Relaxed structures from a DFT study of a Si vacancy near the interface of SiO2 on 4H-SiC(11-20)

They can include metastable forms and reference structures, such as a clean host or a free molecule. Learned potentials proposed many of the starting structures, and made any amorphous part.

A periodic cell (C160H8O114Si211, charge +2), relaxed in HSE06:
493
Lattice="10.6618 10.0772 0 -10.6618 10.0772 0 0.455 0.5969 26.1351" pbc="T T T"
C -2.559 12.19 0.548
C 8.105 12.19 0.548
C -4.249 9.52 0.622
C 6.417 9.517 0.626
Si -7.864 10.229 0.635
Si 2.8 10.227 0.63
C -7.834 12.152 0.603
C 2.828 12.151 0.597
Si 4.574 5.187 0.743
C -6.114 7.076 0.673
C 4.551 7.074 0.67
Si -4.321 7.62 0.677
Si 6.343 7.619 0.682
Si -2.547 10.286 0.73
Si 8.117 10.287 0.732
Si 4.571 15.265 0.739
Si 1.026 2.635 0.78
C 0.936 4.53 0.801
C -4.326 4.594 0.842
Si -0.738 5.351 0.806
C -0.611 7.22 0.755
C -9.586 9.513 0.764
C 1.079 9.511 0.76
Si 1.025 12.711 0.777
Si -4.33 12.802 0.791
Si 6.332 12.802 0.786
C 0.935 14.607 0.799
Si -0.738 15.428 0.808
C -0.614 17.297 0.759
Si 1.177 7.668 0.901
C -4.324 14.671 0.854
Si 1.173 17.747 0.906
Si -1.641 2.728 2.149
Si -1.641 12.803 2.148
Si 0.125 0.171 2.233
C -3.392 7.107 2.238
C 7.271 7.106 2.248
Si -1.615 7.77 2.244
C -6.99 9.616 2.209
C 3.674 9.614 2.206
C -1.648 9.656 2.244
C 9.014 9.657 2.248
Si -5.215 10.224 2.17
Si 0.126 10.246 2.23
Si 5.448 10.223 2.17
Si -6.964 12.743 2.198
Si 3.698 12.742 2.193
Si -1.616 17.848 2.248
C 0.12 2.055 2.275
C 3.687 4.55 2.264
C -1.634 4.619 2.289
Si -3.411 5.224 2.325
Si 1.913 5.16 2.304
Si -6.944 7.712 2.259
Si 3.72 7.711 2.256
C -5.201 12.113 2.279
C 0.119 12.13 2.272
C 5.461 12.111 2.273
C 3.684 14.626 2.259
C -1.635 14.695 2.291
Si 1.912 15.237 2.302
Si -3.41 15.3 2.338
C 1.986 7.03 2.387
C 1.982 17.108 2.391
C -4.307 9.616 3.737
C 6.357 9.614 3.74
C 2.792 12.134 3.749
C -2.529 12.163 3.733
C 8.133 12.165 3.734
Si 1.013 2.68 3.802
C -4.314 4.571 3.83
C 1.02 4.561 3.837
Si -0.749 5.213 3.818
Si 4.58 5.199 3.798
C -6.051 7.098 3.788
C -0.745 7.113 3.796
C 4.614 7.098 3.788
Si -4.283 7.731 3.774
Si 1.037 7.718 3.83
Si 6.379 7.731 3.781
C -9.636 9.609 3.776
C 1.028 9.607 3.773
Si -7.863 10.244 3.755
Si 2.799 10.243 3.751
Si -2.536 10.27 3.766
Si 8.126 10.274 3.767
C -7.868 12.136 3.755
Si -4.31 12.757 3.797
Si 1.012 12.754 3.798
Si 6.35 12.759 3.79
C 1.015 14.636 3.834
Si -0.751 15.289 3.818
Si 4.577 15.275 3.792
C -0.748 17.191 3.802
Si 1.035 17.797 3.834
C -4.311 14.649 3.851
Si 0.132 0.171 5.311
C 0.127 2.06 5.337
Si -1.646 2.695 5.296
C -1.641 4.581 5.346
C 3.695 4.574 5.341
Si -3.421 5.209 5.345
Si 1.92 5.203 5.348
C -3.409 7.104 5.323
C 7.255 7.103 5.343
Si -6.965 7.724 5.313
Si -1.637 7.731 5.321
Si 3.7 7.724 5.309
C -6.975 9.614 5.302
C -1.649 9.622 5.308
C 3.689 9.611 5.301
C 9.012 9.626 5.311
Si -5.2 10.244 5.289
Si 0.131 10.242 5.309
Si 5.461 10.245 5.285
C -5.198 12.139 5.334
C 0.125 12.132 5.333
C 5.46 12.135 5.325
Si -6.976 12.761 5.299
Si -1.645 12.766 5.293
Si 3.682 12.759 5.294
C 3.684 14.649 5.329
C -1.645 14.655 5.346
Si 1.912 15.279 5.345
Si -1.638 17.814 5.325
C 1.927 7.097 5.358
Si -3.415 15.284 5.369
C 1.919 17.175 5.363
Si -4.308 7.725 6.848
C -4.315 9.616 6.839
C 6.35 9.616 6.844
Si -7.865 10.246 6.837
Si -2.537 10.243 6.838
Si 2.794 10.245 6.833
Si 8.125 10.258 6.838
C -7.864 12.141 6.844
C -2.539 12.138 6.841
C 2.79 12.138 6.838
C 8.12 12.147 6.844
Si 1.019 2.688 6.866
C -4.318 4.578 6.877
C 1.038 4.576 6.889
Si -0.744 5.21 6.867
Si 4.588 5.204 6.871
C -6.086 7.1 6.853
C -0.74 7.104 6.86
C 4.59 7.099 6.853
Si 1.034 7.726 6.87
Si 6.351 7.733 6.855
C -9.644 9.618 6.857
C 1.021 9.613 6.855
Si -4.309 12.762 6.864
Si 1.014 12.761 6.86
Si 6.343 12.77 6.854
C 1.016 14.65 6.88
C -4.301 14.655 6.931
Si -0.75 15.286 6.858
Si 4.567 15.284 6.861
C -0.754 17.183 6.871
Si 1.024 17.808 6.873
C 0.121 2.067 8.408
Si -1.652 2.699 8.381
C -1.642 4.582 8.395
C 3.733 4.574 8.426
Si -3.42 5.211 8.396
Si 1.934 5.207 8.417
C -3.412 7.103 8.384
C 1.934 7.103 8.409
C 7.256 7.098 8.441
Si -6.977 7.722 8.381
Si -1.636 7.723 8.384
Si 3.699 7.73 8.367
C -6.983 9.613 8.381
C -1.649 9.611 8.379
C 3.685 9.615 8.382
C 9.009 9.625 8.385
Si -5.205 10.236 8.378
Si 0.126 10.245 8.384
Si 5.447 10.265 8.361
Si 10.788 10.255 8.385
C -5.201 12.148 8.409
C 0.12 12.138 8.406
C 5.448 12.15 8.397
Si -6.982 12.761 8.38
Si -1.649 12.751 8.372
Si 3.666 12.769 8.374
C -1.64 14.643 8.385
C 3.665 14.655 8.403
Si 1.884 15.285 8.414
C 1.895 17.181 8.416
Si -1.639 17.821 8.387
Si -3.385 15.272 8.458
Si 1.007 2.691 9.945
C -4.311 4.584 9.936
C 1.03 4.577 9.942
Si -0.746 5.211 9.918
C -6.078 7.097 9.902
C -0.735 7.104 9.919
C 4.62 7.09 9.916
Si -4.299 7.718 9.913
Si 1.032 7.732 9.928
Si 6.326 7.808 9.874
C -9.663 9.62 9.933
C -4.321 9.609 9.918
C 1.009 9.626 9.93
C 6.345 9.651 9.922
Si -7.878 10.236 9.913
Si -2.541 10.219 9.909
Si 2.781 10.252 9.911
Si 8.124 10.279 9.904
C -7.883 12.129 9.9
C -2.546 12.117 9.915
C 2.77 12.144 9.905
C 8.112 12.158 9.924
Si 0.994 12.769 9.946
Si 6.334 12.78 9.934
Si -0.828 15.275 9.924
Si 4.572 15.283 9.927
C -0.804 17.177 9.948
Si 1.016 17.809 9.944
Si 4.624 5.19 9.974
Si -4.311 12.7 9.954
C 0.964 14.659 9.966
C -4.173 14.672 10.139
C 3.689 4.55 11.447
C -3.382 7.105 11.442
Si -6.963 7.707 11.427
Si 3.701 7.727 11.415
C 3.678 9.612 11.445
C 8.992 9.655 11.45
Si 5.427 10.289 11.445
Si -7.009 12.742 11.424
Si 3.651 12.769 11.431
C -1.89 14.677 11.435
C -3.41 14.789 11.437
C 0.104 2.086 11.508
Si -1.665 2.706 11.46
C -1.63 4.587 11.452
Si -3.411 5.211 11.463
Si 1.924 5.21 11.466
C 1.94 7.105 11.45
Si -1.609 7.727 11.455
C -6.994 9.597 11.453
C -1.659 9.615 11.45
Si -5.228 10.224 11.451
Si 0.111 10.255 11.467
Si 10.789 10.273 11.469
C -5.229 12.123 11.479
C 0.087 12.173 11.51
C 5.432 12.165 11.477
Si -1.694 12.709 11.456
C 3.674 14.647 11.46
Si 1.906 15.288 11.473
C 1.916 17.18 11.458
Si -1.591 17.889 11.473
C -4.151 14.671 12.745
C 4.718 7.033 12.832
Si 4.649 5.149 12.916
C -6.019 7.038 12.897
Si 6.419 7.807 12.882
C -7.936 12.107 12.899
C 2.719 12.117 12.905
Si -0.777 15.297 12.942
C -4.292 4.58 13.016
C 1.085 4.622 13.032
Si -0.711 5.235 12.963
C -0.699 7.115 12.995
Si -4.28 7.73 12.954
Si 1.08 7.746 12.998
C -4.361 9.623 12.982
C 0.999 9.623 12.994
C 6.313 9.664 12.956
Si -7.903 10.229 12.985
Si -2.578 10.199 12.987
Si 2.76 10.238 12.98
Si 8.085 10.267 12.988
C -2.581 12.101 12.991
C 8.08 12.147 12.995
Si -4.322 12.716 13.007
Si 6.322 12.781 13.034
C 1.029 14.701 13.02
Si 4.584 15.239 13.003
C -0.741 17.186 12.974
Si 1.074 17.825 13
C 0.987 19.697 13.001
Si 1.011 2.727 13.056
Si 1 12.802 13.061
Si -3.324 15.377 14.343
Si -1.681 2.748 14.444
C 7.284 7.159 14.398
Si -6.809 7.688 14.393
Si 3.901 7.678 14.354
Si -7.09 12.682 14.403
Si 3.556 12.675 14.43
Si -1.686 12.791 14.44
C 3.775 4.502 14.519
C -1.62 4.622 14.471
Si -3.379 5.306 14.496
C -3.398 7.164 14.5
C 2.118 7.204 14.492
Si -1.634 7.696 14.524
C -6.957 9.534 14.484
C 3.73 9.518 14.458
C -1.668 9.552 14.466
C 8.985 9.569 14.454
Si 0.043 10.211 14.503
Si 10.696 10.229 14.507
C -1.619 14.673 14.453
C 2.06 17.291 14.522
Si -1.634 17.794 14.51
C 0.063 2.047 14.585
Si 2.018 5.331 14.554
Si -5.218 10.218 14.568
Si 5.447 10.232 14.562
C -5.301 12.136 14.555
C 0.056 12.111 14.59
C 5.349 12.127 14.555
C 3.7 14.577 14.577
Si 1.968 15.41 14.584
H -2.162 9.927 15.37
H 8.5 9.938 15.365
H -7.785 12.207 15.615
H 2.866 12.152 15.625
O -4.232 15.033 15.635
O 4.793 7.247 15.681
O -5.907 7.278 15.722
O -4.247 5.009 15.843
O 0.994 5.063 15.785
O -0.934 6.926 15.834
O -7.616 9.486 15.785
O -4.464 9.474 15.818
O 0.598 9.453 15.831
O 3.099 9.454 15.772
O 6.223 9.455 15.783
O 5.455 12.773 15.849
O 0.941 15.14 15.809
O -0.981 16.999 15.821
O 0.549 19.541 15.849
Si -0.615 5.32 15.897
Si 6.315 7.815 15.924
Si 1.819 8.395 15.944
O -5.21 12.748 15.86
Si -5.663 14.349 15.94
Si -0.661 15.392 15.9
O 0.345 2.442 15.966
Si -4.37 7.827 15.973
O -2.219 12.418 15.953
O 8.468 12.432 15.964
O 0.32 12.519 15.972
Si 4.972 14.363 15.987
Si 1.776 18.491 15.964
Si -0.956 2.82 16.939
Si -0.99 12.887 16.938
O -1.021 4.439 17.2
O -1.088 14.509 17.191
O 1.685 7.606 17.328
O 1.653 17.693 17.344
O 4.444 4.639 17.387
O -3.727 7.497 17.421
O 6.977 7.473 17.362
O 4.347 14.682 17.419
O -0.947 2.091 18.336
O -0.984 12.159 18.334
Si 1.713 7.798 18.936
Si -3.511 8.117 18.922
Si 7.167 8.091 18.882
O -2.077 8.875 18.979
O 8.595 8.859 18.959
Si -6.099 14.372 18.964
Si 4.536 14.379 18.992
Si 1.708 17.885 18.951
O -4.824 9.034 19.145
O 5.84 8.991 19.088
O -7.389 8.088 19.22
O 3.271 8.092 19.224
O -6.72 12.933 19.246
O 0.59 8.899 19.315
O 3.945 12.936 19.308
O 0.597 18.999 19.33
O -4.545 14.372 19.364
O 6.099 14.402 19.361
O -6.898 10.475 19.611
O 3.804 10.476 19.614
O 3.758 5.367 19.832
O 1.4 6.471 19.811
Si 4.415 9.031 19.847
O 1.387 16.563 19.834
Si -1.335 2.135 19.904
Si -6.267 9.041 19.864
Si -1.336 12.196 19.912
O 3.745 15.458 19.864
Si -0.846 9.206 19.999
Si -0.85 19.293 19.994
O 7.201 7.047 20.103
O -3.471 7.071 20.139
O 7.779 12.568 20.115
Si -7.354 11.848 20.236
O -2.883 12.537 20.153
O 1.712 1.971 20.266
Si 3.315 11.828 20.265
O 1.717 12.023 20.281
O -0.971 10.74 20.444
O 9.657 10.747 20.438
Si 6.873 13.783 20.643
O -0.476 3.21 20.738
O -0.47 13.282 20.723
Si -3.776 13.772 20.658
Si 2.482 5.714 20.76
Si 2.464 15.795 20.783
Si 1.01 2.985 21.31
O -2.938 4.876 21.337
Si 1.009 13.05 21.31
O -2.914 14.95 21.324
O 1.789 4.396 21.362
O -0.939 8.423 21.398
O -6.094 8.663 21.421
O 4.612 8.656 21.402
O 1.777 14.466 21.367
O -0.939 18.511 21.393
Si -3.496 6.361 21.592
Si -3.479 16.435 21.57
O 5.824 13.302 21.747
O -6.922 11.902 21.787
O 3.73 11.865 21.821
O -4.825 13.326 21.774
O 3.033 6.619 21.988
O 3.008 16.693 22.018
O 5.667 6.376 22.147
O -5.013 6.383 22.163
Si -6.269 7.379 22.389
Si 4.416 7.377 22.374
O -2.559 7.019 22.73
Si -5.651 12.299 22.68
Si 5.012 12.29 22.683
O -2.551 17.098 22.71
O 1.029 2.333 22.799
Si -1.676 8.364 22.827
O 1.017 12.402 22.801
Si -1.671 18.444 22.823
O -4.762 11.011 23.014
O 5.907 11.01 23.024
O -2.669 9.589 23.154
O 7.995 9.585 23.158
O -6.275 7.89 23.918
O 4.393 7.885 23.906
Si -3.471 10.744 23.946
O -0.535 8.282 23.979
Si 7.199 10.742 23.953
O -2.584 12.102 23.968
O 8.088 12.099 23.969
O -6.129 12.986 24.049
O 4.544 13 24.045
O -0.533 18.358 23.979
O -0.617 3.772 24.08
O -0.622 13.847 24.08
Si 0.865 3.143 24.183
Si 0.86 13.217 24.182
O 2.226 4.032 24.376
O 2.224 14.102 24.371
O -3.065 4.554 24.471
O -3.07 14.633 24.478
Si -2.01 3.302 24.777
Si -2.015 13.379 24.778
Si 3.643 3.667 25.142
Si 3.643 13.745 25.136
Si -6.707 8.345 25.392
Si 3.96 8.341 25.383
Si -0.36 8.974 25.42
O -4.18 10.469 25.407
O 6.487 10.467 25.412
Si -0.361 19.05 25.421
Si -2.891 5.786 25.536
O -3.213 7.405 25.493
O 7.454 7.404 25.5
O -6.793 9.981 25.504
O 3.873 9.977 25.499
Si -2.889 15.862 25.544
O 0.771 2.45 25.65
O 4.326 5.087 25.564
O 0.967 9.946 25.555
O -1.511 10.106 25.553
O 9.15 10.105 25.554
O 0.767 12.527 25.65
O 4.319 15.168 25.561
O 0.966 20.024 25.558
O -1.284 5.64 25.713
O 2.476 7.736 25.723
O -1.283 15.715 25.715
O 2.471 17.815 25.729
H -4.651 12.962 25.764
H 6.013 12.961 25.758
H 1.915 5.528 26.066
H 1.913 15.605 26.064

A periodic cell (C160H8O114Si211, charge +1, net moment 1 μB), relaxed in HSE06:
493
Lattice="10.6618 10.0772 0 -10.6618 10.0772 0 0.455 0.5969 26.1351" pbc="T T T"
C -2.559 12.19 0.548
C 8.105 12.19 0.547
C -4.248 9.519 0.622
C 6.417 9.517 0.627
Si -7.864 10.229 0.636
Si 2.8 10.227 0.631
C -7.834 12.152 0.601
C 2.827 12.151 0.597
Si 4.574 5.187 0.745
C -6.114 7.075 0.672
C 4.551 7.074 0.669
Si -4.321 7.62 0.678
Si 6.343 7.618 0.684
Si -2.546 10.286 0.731
Si 8.118 10.286 0.734
Si 4.571 15.265 0.74
Si 1.025 2.634 0.78
C 0.936 4.53 0.8
C -4.327 4.594 0.842
Si -0.739 5.351 0.807
C -0.611 7.22 0.754
C -9.586 9.512 0.763
C 1.079 9.511 0.76
Si 1.024 12.711 0.779
Si -4.331 12.802 0.792
Si 6.331 12.801 0.786
C 0.934 14.607 0.8
Si -0.739 15.428 0.811
C -0.614 17.297 0.759
Si 1.176 7.668 0.901
C -4.324 14.671 0.854
Si 1.172 17.746 0.907
Si 0.125 0.17 2.235
Si -1.641 2.728 2.151
C -3.391 7.107 2.236
C 7.271 7.106 2.248
Si -1.615 7.77 2.245
C -6.99 9.615 2.208
C 3.674 9.614 2.205
C -1.648 9.656 2.244
C 9.014 9.657 2.247
Si -5.215 10.224 2.171
Si 0.126 10.245 2.232
Si 5.448 10.222 2.172
Si -6.964 12.743 2.199
Si 3.697 12.742 2.194
Si -1.642 12.803 2.151
C 0.12 2.054 2.273
C 3.686 4.55 2.263
C -1.634 4.619 2.288
Si -3.412 5.223 2.326
Si 1.913 5.16 2.305
Si -6.944 7.711 2.261
Si 3.72 7.71 2.258
C -5.201 12.112 2.278
C 0.119 12.129 2.272
C 5.461 12.11 2.272
C 3.683 14.626 2.258
C -1.635 14.695 2.292
Si 1.911 15.236 2.305
Si -3.41 15.299 2.34
Si -1.616 17.848 2.25
C 1.986 7.03 2.385
C 1.982 17.107 2.39
C -4.307 9.615 3.736
C 6.357 9.614 3.739
C 2.792 12.133 3.748
C -2.529 12.163 3.733
C 8.133 12.164 3.733
Si 1.013 2.679 3.803
C -4.314 4.57 3.829
C 1.019 4.56 3.835
Si -0.749 5.212 3.819
Si 4.58 5.198 3.8
C -6.051 7.098 3.787
C -0.744 7.113 3.794
C 4.614 7.097 3.787
Si -4.283 7.731 3.775
Si 1.037 7.717 3.831
Si 6.379 7.73 3.785
C -9.636 9.608 3.775
C 1.027 9.607 3.772
Si -7.862 10.244 3.757
Si 2.799 10.242 3.753
Si -2.536 10.27 3.768
Si 8.126 10.273 3.769
C -7.868 12.136 3.753
Si -4.311 12.757 3.799
Si 1.011 12.754 3.801
Si 6.35 12.758 3.791
C -4.311 14.649 3.849
C 1.014 14.636 3.834
Si -0.752 15.288 3.822
Si 4.576 15.275 3.793
C -0.748 17.19 3.801
Si 1.034 17.796 3.836
Si 0.132 0.17 5.313
C 0.127 2.059 5.335
Si -1.645 2.695 5.297
C -1.641 4.58 5.344
C 3.694 4.573 5.338
Si -3.42 5.208 5.346
Si 1.92 5.202 5.349
C -3.408 7.103 5.321
C 7.255 7.103 5.343
Si -6.965 7.723 5.315
Si -1.636 7.731 5.323
Si 3.701 7.723 5.312
C -6.975 9.613 5.3
C -1.649 9.622 5.307
C 3.689 9.611 5.299
C 9.012 9.626 5.31
Si -5.2 10.243 5.291
Si 0.131 10.242 5.311
Si 5.461 10.244 5.288
C -5.198 12.138 5.332
C 0.125 12.132 5.332
C 5.46 12.135 5.324
Si -6.976 12.76 5.301
Si -1.647 12.766 5.298
Si 3.681 12.759 5.296
C 3.683 14.649 5.328
C -1.645 14.655 5.347
Si 1.91 15.278 5.349
Si -1.638 17.812 5.328
C 1.928 7.097 5.356
Si -3.417 15.281 5.373
C 1.919 17.175 5.362
Si -4.307 7.725 6.848
C -4.314 9.613 6.837
C 6.351 9.617 6.843
Si -7.865 10.245 6.839
Si -2.538 10.244 6.842
Si 2.794 10.245 6.835
Si 8.125 10.257 6.84
C -7.865 12.14 6.842
C -2.539 12.138 6.841
C 2.79 12.138 6.837
C 8.121 12.147 6.842
Si 1.021 2.687 6.867
C -4.317 4.578 6.875
C 1.037 4.575 6.886
Si -0.743 5.21 6.868
Si 4.589 5.202 6.872
C -6.085 7.099 6.852
C -0.74 7.104 6.859
C 4.591 7.099 6.852
Si 1.035 7.725 6.872
Si 6.354 7.731 6.863
C -9.644 9.617 6.856
C 1.021 9.613 6.853
Si -4.312 12.76 6.87
Si 1.012 12.761 6.864
Si 6.344 12.769 6.855
C 1.014 14.65 6.88
C -4.303 14.654 6.926
Si -0.756 15.284 6.869
Si 4.567 15.283 6.862
C -0.754 17.184 6.87
Si 1.023 17.806 6.876
C 0.122 2.068 8.407
Si -1.65 2.699 8.381
C -1.641 4.582 8.394
C 3.73 4.574 8.421
Si -3.418 5.211 8.397
Si 1.938 5.205 8.417
C -3.411 7.102 8.382
C 1.936 7.101 8.407
C 7.257 7.102 8.442
Si -6.979 7.721 8.382
Si -1.635 7.725 8.385
Si 3.704 7.729 8.371
C -6.984 9.609 8.379
C -1.649 9.61 8.378
C 3.685 9.616 8.38
C 9.01 9.627 8.383
Si -5.205 10.238 8.379
Si 0.124 10.245 8.386
Si 5.449 10.264 8.364
Si 10.789 10.255 8.387
C -5.203 12.135 8.403
C 0.12 12.138 8.405
C 5.449 12.15 8.395
Si -6.975 12.758 8.381
Si -1.654 12.754 8.383
Si 3.667 12.768 8.375
C -1.646 14.647 8.392
C 3.666 14.655 8.4
Si 1.883 15.283 8.417
C 1.894 17.179 8.415
Si -1.641 17.82 8.39
Si -3.403 15.271 8.473
Si 1.012 2.692 9.946
C -4.31 4.584 9.934
C 1.033 4.577 9.941
Si -0.742 5.211 9.918
C -6.077 7.095 9.9
C -0.734 7.103 9.917
C 4.621 7.095 9.915
Si -4.299 7.72 9.912
Si 1.034 7.731 9.927
Si 6.334 7.805 9.891
C -9.662 9.62 9.932
C -4.32 9.605 9.915
C 1.01 9.622 9.927
C 6.346 9.654 9.92
Si -7.875 10.237 9.914
Si -2.542 10.228 9.912
Si 2.78 10.252 9.91
Si 8.124 10.28 9.904
C -7.88 12.129 9.9
C -2.546 12.115 9.915
C 2.772 12.143 9.901
C 8.113 12.16 9.922
Si 6.335 12.78 9.933
Si -0.83 15.273 9.944
Si 4.572 15.283 9.926
C -0.805 17.18 9.945
Si 1.011 17.809 9.944
Si 4.644 5.19 9.966
Si -4.311 12.734 9.95
Si 0.991 12.767 9.95
C 0.969 14.658 9.963
C -4.196 14.643 10.103
C -1.628 4.586 11.45
C 3.698 4.554 11.445
C -3.381 7.102 11.44
C 1.941 7.104 11.448
Si -6.964 7.708 11.425
Si 3.703 7.727 11.413
C -1.657 9.611 11.448
C 3.678 9.614 11.442
C 8.994 9.658 11.448
Si -5.224 10.232 11.45
Si 5.427 10.29 11.444
Si -6.995 12.745 11.424
Si 3.651 12.769 11.429
C -1.849 14.647 11.437
C -3.412 14.821 11.441
C 0.107 2.087 11.507
Si -1.661 2.706 11.458
Si -3.408 5.211 11.461
Si 1.937 5.209 11.465
Si -1.609 7.729 11.454
C -6.992 9.595 11.451
Si 0.112 10.256 11.466
Si 10.789 10.274 11.468
C -5.226 12.118 11.476
C 0.092 12.159 11.507
C 5.433 12.166 11.475
Si -1.69 12.74 11.454
C 3.676 14.646 11.458
Si 1.905 15.286 11.471
C 1.917 17.179 11.456
Si -1.599 17.887 11.47
C 4.718 7.039 12.826
C -4.175 14.64 12.787
Si 4.668 5.15 12.921
C -6.018 7.035 12.893
Si 6.424 7.806 12.865
C -7.931 12.107 12.899
C 2.72 12.117 12.904
Si -0.783 15.294 12.921
C -4.29 4.579 13.014
C 1.09 4.622 13.031
Si -0.705 5.234 12.96
C -0.697 7.113 12.993
Si -4.279 7.732 12.95
Si 1.083 7.745 12.996
C -4.36 9.619 12.981
C 1 9.62 12.993
C 6.313 9.667 12.954
Si -7.899 10.23 12.982
Si -2.579 10.207 12.982
Si 2.761 10.238 12.977
Si 8.085 10.267 12.985
C -2.58 12.097 12.987
C 8.082 12.148 12.992
Si -4.323 12.739 13.009
Si 6.323 12.78 13.032
C 1.031 14.7 13.018
Si 4.585 15.238 13
C -0.742 17.189 12.971
Si 1.069 17.825 12.996
C 0.989 19.698 12.998
Si 1.019 2.727 13.055
Si 0.997 12.799 13.053
Si 3.905 7.679 14.345
Si -3.346 15.372 14.338
Si -1.679 2.748 14.439
C 7.282 7.161 14.39
Si -6.811 7.684 14.388
Si -7.08 12.68 14.405
Si 3.556 12.674 14.426
Si -1.691 12.794 14.427
C -1.627 14.678 14.444
C 3.778 4.504 14.522
C -1.618 4.621 14.468
Si -3.376 5.305 14.492
C -3.397 7.162 14.497
C 2.121 7.204 14.49
Si -1.633 7.698 14.519
C -6.955 9.526 14.479
C 3.732 9.52 14.455
C -1.668 9.551 14.462
C 8.985 9.569 14.451
Si 0.041 10.213 14.498
Si 10.697 10.228 14.502
C 2.059 17.288 14.517
Si -1.637 17.792 14.502
C 0.064 2.046 14.583
Si 2.026 5.328 14.554
Si -5.219 10.219 14.566
Si 5.449 10.232 14.557
C -5.298 12.121 14.552
C 0.055 12.112 14.585
C 5.35 12.127 14.554
C 3.702 14.577 14.574
Si 1.963 15.407 14.576
H -2.162 9.928 15.365
H 8.5 9.939 15.361
H -7.784 12.209 15.613
H 2.869 12.153 15.623
O -5.909 7.27 15.719
O 4.792 7.253 15.679
O -4.224 15.059 15.67
O -4.244 5.008 15.841
O 0.996 5.066 15.784
O -0.936 6.926 15.832
O -7.615 9.481 15.783
O -4.467 9.467 15.819
O 0.597 9.453 15.828
O 3.098 9.46 15.769
O 6.224 9.457 15.781
O 5.457 12.774 15.849
O 0.937 15.142 15.803
O -0.982 17.002 15.817
O 0.55 19.542 15.847
Si -0.612 5.321 15.891
Si 6.318 7.814 15.911
Si 1.821 8.398 15.934
O -2.215 12.419 15.948
O -5.201 12.755 15.857
Si -5.652 14.354 15.937
Si -0.668 15.393 15.884
O 0.346 2.442 15.966
Si -4.372 7.823 15.966
O 8.468 12.435 15.961
O 0.324 12.519 15.968
Si 4.974 14.363 15.979
Si 1.775 18.488 15.955
Si -0.956 2.823 16.932
Si -0.987 12.892 16.926
O -1.019 4.442 17.198
O -1.085 14.512 17.185
O 1.688 7.612 17.325
O 1.653 17.694 17.341
O 4.437 4.634 17.386
O -3.733 7.492 17.42
O 6.977 7.479 17.357
O 4.352 14.683 17.416
O -0.954 2.095 18.333
O -0.978 12.167 18.328
Si 1.712 7.805 18.929
Si -3.514 8.115 18.916
Si 7.169 8.091 18.872
Si 1.709 17.884 18.945
O -2.079 8.871 18.977
O 8.595 8.864 18.959
Si -6.099 14.376 18.958
Si 4.538 14.381 18.986
O -4.823 9.036 19.149
O 5.843 8.991 19.092
O -7.389 8.089 19.221
O 3.268 8.1 19.228
O 0.589 8.905 19.314
O -6.709 12.935 19.259
O 3.934 12.947 19.312
O 0.599 18.997 19.332
O -4.545 14.386 19.366
O 6.1 14.395 19.361
O -6.898 10.476 19.613
O 3.817 10.485 19.609
O 3.755 5.371 19.828
O 1.398 6.478 19.807
Si 4.418 9.036 19.845
O 1.39 16.561 19.83
Si -1.335 2.136 19.9
Si -6.267 9.042 19.863
Si -1.335 12.202 19.9
O 3.755 15.466 19.861
Si -0.848 9.21 19.994
Si -0.849 19.295 19.991
O 7.208 7.048 20.097
O -3.473 7.07 20.136
O -2.881 12.546 20.145
O 7.78 12.564 20.125
Si -7.35 11.85 20.239
O 1.716 1.977 20.266
Si 3.315 11.829 20.264
O 1.716 12.013 20.285
O -0.979 10.745 20.437
O 9.664 10.75 20.434
Si 6.872 13.782 20.645
O -0.475 3.213 20.733
O -0.469 13.283 20.72
Si -3.776 13.777 20.653
Si 2.481 5.72 20.754
Si 2.469 15.794 20.776
Si 1.01 2.991 21.306
O -2.939 4.876 21.337
Si 1.009 13.048 21.307
O -2.916 14.951 21.328
O 1.786 4.404 21.359
O -0.938 8.43 21.396
O -6.096 8.663 21.421
O 4.609 8.663 21.403
O 1.785 14.461 21.356
O -0.938 18.516 21.393
Si -3.496 6.363 21.589
Si -3.479 16.438 21.564
O -6.923 11.897 21.793
O 3.731 11.864 21.82
O -4.826 13.322 21.767
O 5.823 13.304 21.75
O 3.032 6.623 21.984
O 3.009 16.69 22.017
O 5.667 6.383 22.14
O -5.012 6.385 22.165
Si -6.269 7.378 22.389
Si 4.415 7.382 22.372
O -2.557 7.022 22.724
Si -5.65 12.3 22.68
Si 5.011 12.291 22.685
O -2.553 17.102 22.706
O 1.028 2.339 22.795
Si -1.675 8.367 22.824
O 1.017 12.406 22.8
Si -1.672 18.447 22.822
O -4.76 11.014 23.016
O 5.908 11.012 23.026
O -2.67 9.59 23.153
O 7.995 9.588 23.158
O -6.278 7.889 23.917
O 4.392 7.887 23.905
Si -3.469 10.745 23.948
O -0.535 8.285 23.978
Si 7.2 10.744 23.955
O -2.582 12.104 23.968
O 8.087 12.102 23.97
O -6.126 12.994 24.046
O 4.541 13 24.045
O -0.535 18.36 23.979
O -0.617 3.773 24.08
O -0.622 13.849 24.08
Si 0.866 3.146 24.182
Si 0.86 13.22 24.182
O 2.228 4.033 24.374
O 2.224 14.105 24.37
O -3.065 4.556 24.47
O -3.068 14.635 24.477
Si -2.01 3.304 24.78
Si -2.014 13.38 24.781
Si 3.644 3.668 25.142
Si 3.642 13.746 25.139
Si -6.707 8.344 25.393
Si 3.96 8.341 25.383
Si -0.361 8.975 25.42
O -4.18 10.47 25.407
O 6.486 10.468 25.413
Si -0.362 19.051 25.422
Si -2.891 5.786 25.537
O -3.213 7.405 25.491
O 7.454 7.404 25.499
O -6.794 9.98 25.503
O 3.872 9.978 25.498
Si -2.889 15.862 25.546
O 0.772 2.452 25.647
O 4.325 5.089 25.563
O 0.966 9.948 25.554
O -1.513 10.107 25.551
O 9.149 10.106 25.553
O 0.767 12.529 25.649
O 4.319 15.169 25.56
O 0.964 20.025 25.558
O -1.284 5.64 25.712
O 2.475 7.738 25.721
O -1.282 15.715 25.715
O 2.47 17.816 25.728
H -4.65 12.965 25.763
H 6.015 12.962 25.757
H 1.915 5.527 26.064
H 1.912 15.605 26.064
